## CH2C(O)CHCC* dissociation into CCCHCO* and CH2* on Co(0001)
RPBE//rev-vdW-DF2 results
remark: not checked against measurements
reaction energy (each species adsorbed separately): 0.44 eV

## a 5-layer stack of WSe2 in AbA BcB CbC AcA CbC stacking, sites lettered from the bottom, anions in capitals
rev-vdW-DF2 with spin-orbit coupling results
remark: not checked against measurements
valence band maximum relative to the vacuum above (at Γ): -5.049 eV
share of the valence band maximum on layer 1 from the bottom: 6 %
share of the valence band maximum on layer 2 from the bottom: 31 %
share of the valence band maximum on layer 3 from the bottom: 40 %
share of the valence band maximum on layer 4 from the bottom: 20 %
share of the valence band maximum on layer 5 from the bottom: 4 %

## MoHF5/Mo(110)
rev-vdW-DF2 results
remark: this method missed its lab check; some starts fell apart, so it may be short-lived
formation energy (against Mo(s), HF(g) and H2(g)): -4.49 eV

## isolated tungsten atom on a free-standing hexagonal BN monolayer with a single boron vacancy
r2SCAN+rVV10 results
remark: not checked against measurements; assumes that the spin changes freely; leaving the opening costs more
barrier to pass through the sheet from where it lands: 1.48 eV

## 180° domain boundary on (11-20) in wurtzite Al0.750Sc0.250N, inversion domain boundary of armchair type, one random atomic arrangement on 240 sites, no configurational averaging
r2SCAN+rVV10 results
remark: not checked against measurements
wall energy: 250 mJ/m²
mean barrier for the wall to move one step, held flat: 197 mJ/m²

## gas-phase reaction W(CO)5(thf) → W(CO)4(thf) + CO, thf: tetrahydrofuran
PBE0-D3(BJ) results
W-C distance to the leaving ligand in the reactant: 2.037 Å
total Wiberg-Mayer bond order to the leaving ligand: 0.86
relaxed force constant of the bond that breaks: 238 N/m
Bader charge on the leaving ligand in the reactant: -0.31 e
electronic dissociation energy to unrelaxed fragments: 222 kJ/mol

## nickel disilicide, close-packed A-step edge (square microfacet) on the (111) face, fluorite phase, stoichiometric step one trilayer high, modelled on the unreconstructed (112) vicinal surface with 8.8 Å wide terraces capped by a full Si–Ni–Si trilayer, edge termination favoured by PBEsol at midpoint chemical potentials, minimum coordination 5 at Si
DFT (PBEsol) results
remark: such dipoles came out smaller than the few measured ones
step dipole moment per period (positive if it lowers the work function): -0.271 D

## amorphous SiOCN with 11% H (modelled as Si40O40N18C10H14), reaction Si-O + H2 → Si-H + H-O of one molecule with one Si-O bond, mean over 3 typical bonds
PBE0-D3(BJ) on r2SCAN+rVV10 geometries results
remark: barely checked against measurements; the glass is a bond-switching model; probably about 0.2 eV too low, to judge by coupled cluster on molecules; at some sites the attacked bond doesn't fully break
transition-state energy (relative to the free gas and the empty glass): 2.71 eV
activation barrier (from the molecule's lowest state beside the bond): 2.75 eV